Calculated properties

When the radium palladium phosphide RaPd<sub>2</sub>P<sub>2</sub> [P4/mmm] is calculated with DFT (PBEsol), the logarithmically averaged phonon energy ħω_log is 14.0 meV and the electron–phonon coupling constant times mean square phonon energy is 144 meV².

We ran r²SCAN+rVV10 on BaCaAs<sub>2</sub>O<sub>7</sub> [C2] and found that its density is 4.20 g/cc and its E<sub>coh</sub> is 5.05 eV per atom.